At the r2SCAN+rVV10 level, MoO2Cl2 adsorbed on a full inhibitor layer of benzenethiol (bound by PhSH → C6H5S* + ½ H2; 2.0 per nm²), less one molecule per cell, on bare Mo(110) (1.54 nm² cell) shows a shortest distance from the molecule's O to the surface's Mo of 2.10 Å, a closest Mo···Mo contact between the adsorbed molecule and the surface of 2.70 Å, a Δz of the precursor's Mo from the undisturbed layer's top heavy atom, positive above it of 0.0 Å and a Bader charge of the adsorbate of -1.87 e.